DFT results

ωB97X-D3(BJ) predicts that gaseous BHCl (name: chlorohydridoboron) has a harmonic wavenumber (mode 1 of 3 in ascending order) of 850 cm-1, a harmonic wavenumber (mode 2 of 3 in ascending order) of 916 cm-1 and a harmonic wavenumber (mode 3 of 3 in ascending order) of 2648 cm-1.